Computed values

| crystal | case | functional | remark | nuclear quadrupole coupling constant C_Q of ¹⁷O [MHz] |
|---|---|---|---|---|
| a-InGaZnO4 | O atom (bonded to 2 In and 1 Ga; 3.86 Å from the defect) at interstitial H (charge +1; as a hydroxyl; nearest metals In at 2.6 Å, In at 2.7 Å, Ga at 3.0 Å, Ga at 3.0 Å and Zn at 3.4 Å) | LAK on r2SCAN geometries | such values missed their lab check; a learned potential made the glass | 4.97 |